When C24H20N4 in I-42m, No. 121 is calculated with HSE06 hybrid DFT, the calculated energy gap is 3.90 eV. When Cl6Fe2Hg in P2_1/c, No. 14 is calculated with r2SCAN+U+rVV10, the heat of formation is -0.94 eV per atom.